formula & symmetry & functional & result \\
\hline
triclinic Pd4Pt3P2 & P-1 & r2SCAN meta-GGA & Pd 4d PDOS per atom integrated over occupied states 9.2; centroid of the occupied Pd 4d PDOS (EF = 0) -2.88 eV; Pt 5d PDOS per atom integrated over occupied states 8.9; centroid of the occupied Pt 5d PDOS (EF = 0) -3.33 eV; P 3p PDOS per atom integrated over occupied states 3.4; centroid of the occupied P 3p PDOS (EF = 0) -5.58 eV \\
tetragonal ScZrGe & P4/nmm & r2SCAN meta-GGA & Sc 3d PDOS per atom integrated over occupied states 1.7; centroid of the occupied Sc 3d PDOS (EF = 0) -1.72 eV; Zr 4d PDOS per atom integrated over occupied states 3.2; centroid of the occupied Zr 4d PDOS (EF = 0) -1.59 eV; Ge 4s PDOS per atom integrated over occupied states 1.4; centroid of the occupied Ge 4s PDOS (EF = 0) -8.62 eV \\
cubic Cr4GeTe8 & F-43m & r²SCAN+rVV10 & Cr 3d PDOS per atom integrated over occupied states 4.9; centroid of the occupied Cr 3d PDOS (EF = 0) -2.12 eV; Ge 4s PDOS per atom integrated over occupied states 1.6; centroid of the occupied Ge 4s PDOS (EF = 0) -9.16 eV; Ge 4p PDOS per atom integrated over occupied states 2.4; Te 5s PDOS per atom integrated over occupied states 1.8 \\
monoclinic KLiMg2Br6 & C2/c & r²SCAN+rVV10 & K 3p PDOS per atom integrated over occupied states 6.0; mean energy of the filled potassium 3p states measured from the valence band edge -11.58 eV; Br 4p PDOS per atom integrated over occupied states 5.7; mean energy of the filled bromine 4p states measured from the valence band edge -1.21 eV \\
cubic Ni2TiGe & Fm-3m & r2SCAN meta-GGA & Ni 3d PDOS per atom integrated over occupied states 8.9; centroid of the occupied Ni 3d PDOS (EF = 0) -2.35 eV; Ti 3d PDOS per atom integrated over occupied states 3.0; centroid of the occupied Ti 3d PDOS (EF = 0) -2.75 eV; Ge 4s PDOS per atom integrated over occupied states 1.4; centroid of the occupied Ge 4s PDOS (EF = 0) -10.24 eV \\
rhombohedral P4N3Cl11 & R3 & r²SCAN+rVV10 & P 3p PDOS per atom integrated over occupied states 1.5; mean energy of the filled phosphorus 3p states measured from the valence band edge -6.76 eV; N 2p PDOS per atom integrated over occupied states 4.1; mean energy of the filled nitrogen 2p states measured from the valence band edge -3.56 eV; Cl 3p PDOS per atom integrated over occupied states 5.2; mean energy of the filled chlorine 3p states measured from the valence band edge -3.49 eV \\
monoclinic Rb2GeOSe2 & C2/m & r²SCAN+rVV10 & Rb 4p PDOS per atom integrated over occupied states 6.0; mean energy of the filled rubidium 4p states measured from the valence band edge -10.17 eV; Ge 4s PDOS per atom integrated over occupied states 1.0; mean energy of the filled germanium 4s states measured from the valence band edge -8.40 eV; Ge 4p PDOS per atom integrated over occupied states 1.6; mean energy of the filled germanium 4p states measured from the valence band edge -4.50 eV \\
rhombohedral Mn2PtAuSb2 & R3m & r2SCAN meta-GGA & Sb 5s PDOS per atom integrated over occupied states 1.7; centroid of the occupied Sb 5s PDOS (EF = 0) -10.03 eV; Sb 5p PDOS per atom integrated over occupied states 3.8; centroid of the occupied Sb 5p PDOS (EF = 0) -3.89 eV \\
tetragonal Zn2CoO4 & P4122 & r²SCAN+U & Zn 3d PDOS per atom integrated over occupied states 9.9; mean energy of the filled zinc 3d states measured from the valence band edge -4.62 eV; Co 3d PDOS per atom integrated over occupied states 6.9; mean energy of the filled cobalt 3d states measured from the valence band edge -3.89 eV; O 2p PDOS per atom integrated over occupied states 5.1; mean energy of the filled oxygen 2p states measured from the valence band edge -3.41 eV \\
C9H5N3S & P-1 & r²SCAN+rVV10 & S 3p PDOS per atom integrated over occupied states 3.8; mean energy of the filled sulfur 3p states measured from the valence band edge -3.33 eV \\
orthorhombic RbSrInO3 & Cmcm & r2SCAN meta-GGA & O 2p PDOS per atom integrated over occupied states 5.2; mean energy of the filled oxygen 2p states measured from the valence band edge -1.11 eV \\
La6RuAu5 & Immm & r2SCAN meta-GGA & La 5d PDOS per atom integrated over occupied states 2.2; centroid of the occupied La 5d PDOS (EF = 0) -2.34 eV; La 4f PDOS per atom integrated over occupied states 0.2; centroid of the occupied La 4f PDOS (EF = 0) -1.97 eV; Ru 4d PDOS per atom integrated over occupied states 7.4; centroid of the occupied Ru 4d PDOS (EF = 0) -1.74 eV \\
NaCl-type SnSb & - & r²SCAN+rVV10 & Sn 5s PDOS per atom integrated over occupied states 1.6; centroid of the occupied Sn 5s PDOS (EF = 0) -6.94 eV; Sn 5p PDOS per atom integrated over occupied states 2.3; centroid of the occupied Sn 5p PDOS (EF = 0) -3.54 eV; Sb 5s PDOS per atom integrated over occupied states 1.7; centroid of the occupied Sb 5s PDOS (EF = 0) -9.15 eV \\
tetragonal La4Co3In16 & P4/mmm & r2SCAN meta-GGA & In 5s PDOS per atom integrated over occupied states 1.1; centroid of the occupied In 5s PDOS (EF = 0) -5.50 eV; In 5p PDOS per atom integrated over occupied states 1.9; centroid of the occupied In 5p PDOS (EF = 0) -2.83 eV \\
rhombohedral BaSr12Ca6 & R-3 & r2SCAN meta-GGA & Ba 5p PDOS per atom integrated over occupied states 6.0; centroid of the occupied Ba 5p PDOS (EF = 0) -14.61 eV \\
C30H18F12N6P2RhS6 & C2/m & r²SCAN+rVV10 & N 2p PDOS per atom integrated over occupied states 3.0; mean energy of the filled nitrogen 2p states measured from the valence band edge -6.21 eV; H 1s PDOS per atom integrated over occupied states 0.6; mean energy of the filled hydrogen 1s states measured from the valence band edge -7.41 eV; S 3p PDOS per atom integrated over occupied states 3.7; mean energy of the filled sulfur 3p states measured from the valence band edge -4.70 eV \\